First-principles data

formula & space group & system & theory & remark & result & measured \\
\hline
NiAgF2 & R-3m & (11-20) surface, 4.4 Å film & AM05 & doubtful: it includes the strain energy of another functional's geometry & surface energy per unit area 0.67 J/m² & - \\
HfSnS4 & P21/m & atomically thin sheet, 2-layer-thick film & rev-vdW-DF2 & - & electron affinity (EA) 5.52 eV & - \\
Pb2TiNbO6 & Fm-3m & Bi substituting for Pb, 1 in 8 & r2SCAN+SOC & - & average DOS within approximately ±0.4 eV of the Fermi level 0.292 states/eV per atom & - \\
ordered In0.125Ga0.75Al0.125N & F-43m & neutral vacancy on the Ga sublattice (V_Ga), 32-atom cell, chemical potentials of the pure elements & MACE-MPA-0 (machine-learned potential) & - & defect formation enthalpy ΔH_f 6.65 eV & - \\
Ag2HgSiS4 & I-42m & In-on-Hg substitution (In_Hg), 1-in-4 replacement & hybrid DFT (HSE06) & - & computed electronic gap between occupied and empty levels 0.000 eV & - \\
Sr2AgGa & P21/m & Na substituting for Sr (next to 4 Ag and 3 Ga), 1 in 16 & optB88-vdW & doubtful: it includes the strain energy of another functional's geometry & substitution energy 0.67 eV & - \\
Ag3AsS4 & Pmn21 & Nb substituting for As, 1 in 4 & DFT (PBEsol) & - & computed maximum gap around the Fermi energy 0.471 eV; computed electronic gap between occupied and empty levels 0.471 eV & - \\
Cs4RuO4 & C2/m & - & DFT (PBEsol) & without LO-TO splitting & ω_max(Γ) 678 1/cm & - \\
palmierite-type Sr3V2O8 & - & Sn-on-vanadium substitution (Sn_V), Sn doping level: 25% & r2SCAN+rVV10 & - & computed maximum gap around the Fermi energy 3.391 eV & undoped Sr3V2O8 (rhombohedral, R-3m): optical gap 3.85 eV (fundamental absorption boundary, optical absorption) \\
SrZn2Al2 & - & (100) film, about 8 Å thick (on the ordered crystal's own axes), with In for the outermost Al & DFT (r2SCAN) & - & computed E_gap 0.00 eV & - \\
Cs2TeCl4Br2 & I4/mmm & - & PET-OMAD-S (machine-learned potential) & - & volume per atom 33.0 Å^3/atom & - \\
Sr2P & R-3m & (11-20) facet, t_film = 8.8 Å & optB88-vdW & - & average DOS within approximately ±0.2 eV of the Fermi level 0.300 states/eV per atom & - \\
Co5Se8 & F-43m & - & hybrid DFT (HSE06) & - & average DOS within approximately ±0.4 eV of the Fermi level 0.349 states/eV per atom & - \\
MnRhCl6 & C2 & sheet, 2 layers & hybrid DFT (HSE06) & - & electron affinity (EA) 6.39 eV & - \\
In4NP2As & Pm & Se-on-As substitution (Se_As), 1-in-4 replacement & DFT (PBEsol) & - & substitution energy -1.00 eV & - \\
Y3UBi4 & Pm-3m & - & hybrid DFT (HSE06) & - & volume per atom 32.2 Å^3/atom & - \\